Calculated properties

When a vacant O site with NH introduced, near the interface of amorphous HfO2 on amorphous In2O3 (within non-crystalline HfO2, 0.0 Å from interface no. 1) is calculated with HISS (remark: one site in one model; a metastable level in HSE06; the same calculation in HSE06 missed its lab check), the E(+1/0) − EV, with EV of amorphous In2O3 is 1.28 eV.